Simulation summary

Zr<sub>2</sub>TiAl<sub>3</sub> [P6<sub>3</sub>/mmc], Zr<sub>Ti</sub><sup>0</sup> defect, 36-atom simulation cell; HSE06 hybrid DFT; density of states within about 0.4 eV of the Fermi level 0.641 states/eV per atom
Ni<sub>2</sub>Ge (dinickel germanide) [P6<sub>3</sub>/mmc], Cr<sub>Ge</sub> defect, 8.33% Cr-doped; DFT (PBEsol); density of states within about 0.4 eV of the Fermi level 0.656 states/eV per atom; spin polarisation near the Fermi level 12.16 %; net spin moment of the cell 2.779 μB; largest spin moment on one atom 2.299 μB
Sr<sub>2</sub>MgPd<sub>4</sub>Si<sub>3</sub> [P-4m2]; optB88-vdW; density of states within about 0.4 eV of the Fermi level 0.520 states/eV per atom
Ge<sub>5</sub>Si<sub>9</sub>C<sub>2</sub> [Pmm2], As<sub>Ge</sub> defect (next to 1 C), 1 of 20 replaced; r2SCAN meta-GGA; density of states within about 0.4 eV of the Fermi level 0.090 states/eV per atom